Simulation summary

| Compound | Case | Method | Remark | Effective correlation energy U (charge 0) [eV] |
|---|---|---|---|---|
| H interstitial near the nitrided SiO2–4H-SiC(11-20) interface | 3.7 Å into 4H-SiC from interface 1, bonded to 1 C + 1 Si at charge +1 and to 3 Si at charge -1 | HSE06 | one site in one model; this method missed its lab check | -1.23 |